Simulation summary

Formula; Symmetry; Theory; Result
SrCd3Ti4O12; Im-3; r2SCAN; "average volume of strontium atoms by Bader partitioning 14.6 Å³; average volume of cadmium atoms by Bader partitioning 13.7 Å³; average volume of titanium atoms by Bader partitioning 6.8 Å³; average volume of oxygen atoms by Bader partitioning 11.8 Å³"
LiPd2Au5; I4/mmm; r2SCAN; "average volume of lithium atoms by Bader partitioning 3.4 Å³; average volume of palladium atoms by Bader partitioning 15.6 Å³; average volume of gold atoms by Bader partitioning 19.4 Å³"
NaAg2TcCl8; No. 10; r2SCAN+rVV10; "average volume of sodium atoms by Bader partitioning 8.8 Å³; average volume of silver atoms by Bader partitioning 18.4 Å³; average volume of technetium atoms by Bader partitioning 12.3 Å³; average volume of chlorine atoms by Bader partitioning 27.9 Å³"
NaBi2USe6; R3; r2SCAN+rVV10; "average volume of sodium atoms by Bader partitioning 9.3 Å³; average volume of bismuth atoms by Bader partitioning 24.6 Å³; average volume of uranium atoms by Bader partitioning 19.8 Å³; average volume of selenium atoms by Bader partitioning 35.9 Å³"
C8H21NO3Se; No. 2; r2SCAN+rVV10; "average volume of carbon atoms by Bader partitioning 8.8 Å³; average volume of hydrogen atoms by Bader partitioning 5.6 Å³; average volume of oxygen atoms by Bader partitioning 17.3 Å³; average volume of nitrogen atoms by Bader partitioning 7.2 Å³; average volume of selenium atoms by Bader partitioning 17.7 Å³"
C16H12BrMnN2O3S; No. 2; r2SCAN+rVV10; average volume of bromine atoms by Bader partitioning 41.1 Å³
C4H8Li2N8O10; P-1; r2SCAN+rVV10; "average volume of lithium atoms by Bader partitioning 3.1 Å³; average volume of carbon atoms by Bader partitioning 6.5 Å³; average volume of oxygen atoms by Bader partitioning 15.4 Å³; average volume of nitrogen atoms by Bader partitioning 11.2 Å³; average volume of hydrogen atoms by Bader partitioning 2.0 Å³"
Fe2RhPt; No. 123; r2SCAN; "average volume of iron atoms by Bader partitioning 10.0 Å³; average volume of rhodium atoms by Bader partitioning 15.8 Å³; average volume of platinum atoms by Bader partitioning 18.3 Å³"
Tl4Y3NpTe8; No. 166; r2SCAN+rVV10; "average volume of thallium atoms by Bader partitioning 32.0 Å³; average volume of yttrium atoms by Bader partitioning 16.7 Å³; average volume of neptunium atoms by Bader partitioning 23.8 Å³; average volume of tellurium atoms by Bader partitioning 43.8 Å³"
C2HO2Br3; No. 15; r2SCAN+rVV10; "average volume of carbon atoms by Bader partitioning 6.1 Å³; average volume of hydrogen atoms by Bader partitioning 1.4 Å³; average volume of oxygen atoms by Bader partitioning 16.2 Å³; average volume of bromine atoms by Bader partitioning 34.3 Å³"
Mn3Rh4Cu; Pmmm; r2SCAN; "average volume of manganese atoms by Bader partitioning 10.2 Å³; average volume of rhodium atoms by Bader partitioning 16.8 Å³; average volume of copper atoms by Bader partitioning 10.9 Å³"
La3Ni2In3; No. 12; r2SCAN; "average volume of lanthanum atoms by Bader partitioning 24.7 Å³; average volume of nickel atoms by Bader partitioning 18.2 Å³; average volume of indium atoms by Bader partitioning 29.8 Å³"
BaCaAu2In; No. 119; r2SCAN; "average volume of barium atoms by Bader partitioning 28.8 Å³; average volume of calcium atoms by Bader partitioning 14.6 Å³; average volume of gold atoms by Bader partitioning 33.5 Å³; average volume of indium atoms by Bader partitioning 29.8 Å³"
Na5GaO4; Pbca; r2SCAN; "average volume of sodium atoms by Bader partitioning 9.1 Å³; average volume of gallium atoms by Bader partitioning 9.2 Å³; average volume of oxygen atoms by Bader partitioning 20.2 Å³"
CaMgAg4; No. 191; r2SCAN; "average volume of calcium atoms by Bader partitioning 14.9 Å³; average volume of magnesium atoms by Bader partitioning 7.4 Å³; average volume of silver atoms by Bader partitioning 26.2 Å³"
BaYAgSeS2; No. 63; r2SCAN+rVV10; "average volume of silver atoms by Bader partitioning 19.3 Å³; average volume of barium atoms by Bader partitioning 26.5 Å³; average volume of yttrium atoms by Bader partitioning 14.7 Å³; average volume of selenium atoms by Bader partitioning 29.5 Å³; average volume of sulfur atoms by Bader partitioning 30.6 Å³"
LaNiRhIn; Pmma; r2SCAN; "average volume of lanthanum atoms by Bader partitioning 22.1 Å³; average volume of nickel atoms by Bader partitioning 14.0 Å³; average volume of rhodium atoms by Bader partitioning 18.8 Å³; average volume of indium atoms by Bader partitioning 26.4 Å³"
Mg3CuAu4; No. 123; r2SCAN; "average volume of magnesium atoms by Bader partitioning 5.6 Å³; average volume of copper atoms by Bader partitioning 11.8 Å³; average volume of gold atoms by Bader partitioning 26.2 Å³"
Zr5Pd3; No. 47; r2SCAN; "average volume of zirconium atoms by Bader partitioning 17.2 Å³; average volume of palladium atoms by Bader partitioning 23.1 Å³"
LiLaPdGe2; No. 119; r2SCAN; "average volume of lithium atoms by Bader partitioning 3.4 Å³; average volume of lanthanum atoms by Bader partitioning 22.6 Å³; average volume of palladium atoms by Bader partitioning 22.7 Å³; average volume of germanium atoms by Bader partitioning 24.1 Å³"
antiperovskite Mg3AsN; No. 221; r2SCAN; "average volume of magnesium atoms by Bader partitioning 5.6 Å³; average volume of arsenic atoms by Bader partitioning 38.3 Å³; average volume of nitrogen atoms by Bader partitioning 19.4 Å³"
Hg4TeSe2S; I-42m; r2SCAN+rVV10; "average volume of mercury atoms by Bader partitioning 27.4 Å³; average volume of tellurium atoms by Bader partitioning 38.0 Å³; average volume of selenium atoms by Bader partitioning 30.7 Å³; average volume of sulfur atoms by Bader partitioning 26.5 Å³"
BaLaCuRuO6; I-4; r2SCAN+U; "average volume of barium atoms by Bader partitioning 20.3 Å³; average volume of lanthanum atoms by Bader partitioning 18.1 Å³; average volume of copper atoms by Bader partitioning 8.8 Å³; average volume of ruthenium atoms by Bader partitioning 9.7 Å³; average volume of oxygen atoms by Bader partitioning 11.7 Å³"
Au2InSn; No. 59; r2SCAN; "average volume of gold atoms by Bader partitioning 24.0 Å³; average volume of indium atoms by Bader partitioning 20.1 Å³; average volume of tin atoms by Bader partitioning 21.9 Å³"
FrLi3Po2; No. 12; r2SCAN+rVV10; "average volume of francium atoms by Bader partitioning 47.2 Å³; average volume of lithium atoms by Bader partitioning 4.3 Å³; average volume of polonium atoms by Bader partitioning 67.0 Å³"
β-lead(II) phosphate; -; r2SCAN+rVV10; "average volume of lead atoms by Bader partitioning 19.5 Å³; average volume of phosphorus atoms by Bader partitioning 2.8 Å³; average volume of oxygen atoms by Bader partitioning 13.7 Å³"
CaAgO2; No. 12; r2SCAN; "average volume of silver atoms by Bader partitioning 15.9 Å³; average volume of calcium atoms by Bader partitioning 11.5 Å³; average volume of oxygen atoms by Bader partitioning 13.0 Å³"
TaV5Mo6; No. 71; r2SCAN; "average volume of tantalum atoms by Bader partitioning 15.2 Å³; average volume of vanadium atoms by Bader partitioning 10.9 Å³; average volume of molybdenum atoms by Bader partitioning 17.9 Å³"
CrV2Se6; No. 12; r2SCAN+rVV10; "average volume of chromium atoms by Bader partitioning 9.9 Å³; average volume of vanadium atoms by Bader partitioning 9.6 Å³; average volume of selenium atoms by Bader partitioning 26.4 Å³"
Y2MnNi2; No. 71; r2SCAN; "average volume of yttrium atoms by Bader partitioning 16.4 Å³; average volume of manganese atoms by Bader partitioning 19.2 Å³; average volume of nickel atoms by Bader partitioning 21.1 Å³"
ordered Ba0.25Sr0.75Cu2B2O6; No. 16; r2SCAN+U; "average volume of barium atoms by Bader partitioning 23.3 Å³; average volume of strontium atoms by Bader partitioning 16.9 Å³; average volume of copper atoms by Bader partitioning 12.6 Å³; average volume of boron atoms by Bader partitioning 1.7 Å³; average volume of oxygen atoms by Bader partitioning 15.2 Å³"
V12RhSi3; Pmmm; r2SCAN; "average volume of vanadium atoms by Bader partitioning 11.2 Å³; average volume of rhodium atoms by Bader partitioning 19.8 Å³; average volume of silicon atoms by Bader partitioning 17.7 Å³"